DFT results

At the HSE06 hybrid DFT level, an N dangling bond (backed by two Si) with S in place of the N near the interface of Si3N4 on the polar faces of GaN (2.7 Å into the amorphous Si3N4 from interface 1, the Ga face, (0001), of GaN against Si3N4) (remark: one site in one model; shallow levels aren't counted) shows an energetically favoured charge state with EF at the top of the GaN valence band of 2 e and an equilibrium charge state with EF at the conduction band edge of GaN of 0.00 e.
At the HISS level, an interfacial N dangling bond backed by three Ga, with F added, in SiO2 on the polar faces of GaN (1.1 Å deep in GaN, interface 2, N-face (000-1) GaN/SiO2) (remark: one site in one model; shallow levels aren't counted; a lower structure may be missing; the passivant doesn't stay bonded at the defect; the defect moves or rebonds away from this site) shows an energetically favoured charge state with EF at the top of the GaN valence band of 0.00 e and an equilibrium charge state with EF at the conduction band edge of GaN of -2 e.
According to HISS, a Ga vacancy with added 3 H near the interface of pseudomorphic Al0.25Ga0.75N on GaN(0001) (4.2 Å into the Al0.25Ga0.75N from interface 1, the Ga face, (0001), of GaN against Al0.25Ga0.75N) (remark: one site in one model; shallow levels aren't counted) has an energetically favoured charge state with EF at the top of the GaN valence band of 1 e and an equilibrium charge state with EF at the conduction band edge of GaN of 0.00 e.